At the r2SCAN+rVV10 level, a surface O atom (bonded to H and 2 Al, and to Ru of the adsorbate; donating 2 H bonds to O; level with the adsorbate-free surface's top heavy atom; one of 2 alike) beside the adsorbed product of the step O-H* + Ru(EtCp)2 → O-Ru(EtCp)* + EtCpH on hydroxylated α-Al2O3(0001) surface with 15.3 bridging OH groups per nm² (surface coverage 0.73 nm⁻²) (remark: the product may have lower forms) shows a bond length d(O-H) of 0.98 Å, a min. O-Al bond distance of 1.85 Å, a length of the longest oxygen–aluminum bond of 1.98 Å, a surface–adsorbate O–Ru bond length of 2.25 Å and a H-to-acceptor separation in the shortest hydrogen bond donated to oxygen of 2.03 Å.

At the GGA-PBEsol level, wurtzite GaN with 16.7% Gd on the cation sublattice ((0001) film, in-plane biaxial strain -3%, a single quasi-random Ga40Gd8N48 configuration) (remark: not checked against measurements) shows a longitudinal sound velocity v_33^D of 6.89 km/s.